DFT results

PBEsol predicts that a neutral V_O center (next to 1 Al and 2 Si) in Ga2Al2SiO8 (#12) (39-atom cell) has an average outward displacement of the defect's nearest neighbors of -0.057 Å and a largest displacement magnitude among host-lattice atoms of 0.285 Å.